Calculated properties

Within r²SCAN with HSE06 band edges, a vacant oxygen site (VO) in RbBe2P3O10 (C2/c) (site 8f at 0.2 0.12 0.6, in the growth that favours it most) (remark: further charges may be stable) is found to have an energy of defect formation with the Fermi level at the gap centre of 1.64 eV.
Within r²SCAN+rVV10 with HSE06 band edges, a fluorine substitutional on oxygen (FO) in Bi6TeO12 (R-3) (site 18f at 0.04 0.2 0.39, in the growth that favours it most) is found to have an energy of defect formation with the Fermi level at the gap centre of 0.32 eV.